Formula & Symmetry & System & Functional & Remark & Result \\
\hline
Cu & Fm-3m, no. 225 & adsorbed P* on the (111) facet, unreconstructed vicinal (332), close-packed B-type steps (triangular microfacet), terrace width 11.7 Å, one P per 7.6 Å of step length, P at a step site bound to 1 step-foot, 2 step-edge and 2 terrace Cu & PBEsol & converged only to about 0.04 eV & change in the work function from the clean surface's 0.20 eV \\
RuAl & Pm-3m, no. 221 & adsorbed F* on the (110) facet, vicinal (5 4 -1), unreconstructed, [1-11] step direction, terrace width 10.9 Å, F in the middle of the terrace (1 Al + 1 Ru of the terrace), 10.3 Å of step per F & PBEsol & converged only to about 0.04 eV & change in the work function from the clean surface's (the lower of its 2 distinct values) 0.12 eV; change in the work function from the clean surface's (the higher of its 2 distinct values) 0.15 eV \\